{"compound": "the 180° domain wall on (010) in polar orthorhombic (Pca21) ZrO2", "system": "with the tetragonal pattern kept and the polar layers in register, strained across the polar axis by 0% along a and -1.5% along b", "method": "LDA on r²SCAN+rVV10 geometries", "remark": "not checked against measurements", "wall energy [mJ/m²]": 350.9, "barrier for the whole wall to move one step (with oxygen staying in its cation tetrahedron) [mJ/m²]": 51.3}